Computed values

| Compound | Symmetry | Case | Functional | Remark | Result |
|---|---|---|---|---|---|
| rhombohedral AgBiSe2 | R-3m | - | MN12-L | - | median energy of the optical transitions 2.669 eV |
| Pb₂YNbO₆ | C2/m, monoclinic | - | DFT (PBEsol) | - | mean electron effective mass 0.32 electron masses |
| ordered Mg₀.₂₅Zn₀.₂₅Hg₀.₅Te | I4̄2m, tetragonal | - | MGGAC | - | calculated band gap 1.7 eV |
| ordered MoS₀.₅Se₁.₅ | P3m1, trigonal | -1.5% biaxial strain in the (0001) plane | rev-vdW-DF2 | - | energy relative to the unstrained cell 6.785 meV/atom; mean in-plane stress, positive in tension -3.594 GPa |
| Na₃CaYTe₄ | P4̄3m, cubic | - | DFT (PBEsol) | - | mean electronic relative permittivity 4.956; long-wavelength refractive index (mean over directions) 2.226; birefringence (extraordinary less ordinary index) 0.000; lowest optical phonon at the zone centre (negative if imaginary) 12.90 cm⁻¹ |
| Sr₄Hg₃Ga | Pmm2, orthorhombic | - | DFT (PBEsol) | - | volume 32 Å³ per atom |
| MoSn2S4Se2 | C2/m | - | r2SCAN+rVV10 | - | density of states within about 0.2 eV of the Fermi level 0.550 states/eV per atom |
| AgAl₇ | Fm3̄m, cubic | - | MACE-MPA-0 (machine-learned potential) | without LO-TO splitting | highest zone-center phonon frequency 268 cm⁻¹ |
| WCrO₆ | P4/nmm, tetragonal | - | DFT (PBEsol) | - | density of states within about 0.4 eV of the Fermi level 0.121 states/eV per atom |
| CoAlSn | I4mm, tetragonal | - | LDA+SOC | - | density of states within about 0.2 eV of the Fermi level 0.467 states/eV per atom |
| MgSn₂Bi₂ | R3̄m, rhombohedral | - | r2SCAN meta-GGA | - | bulk modulus 41 GPa |
| Ti₂WC₂ | P4/mbm, tetragonal | - | DFT (PBEsol) | doubtful | volume 10 Å³ per atom |